| Crystal | System | Functional | Remark | Second-order 2D elastic constant C$_{11}$ of a single sheet [N/m] | Second-order 2D elastic constant C$_{12}$ of a single sheet [N/m] |
|---|---|---|---|---|---|
| bilayer of α-In$_{2}$Se$_{3}$-type In$_{2}$S$_{3}$ (fourfold side down) on α-In$_{2}$Se$_{3}$-type In$_{2}$S$_{3}$ (fourfold side up) sliding from AcBbA BcCaB to AcBbA CaAbC stacking | in-plane lattice strained +4% along both axes, site letters run upward, cations lowercase and anions uppercase | r2SCAN+rVV10 | not checked against measurements | 66.6 | 25.4 |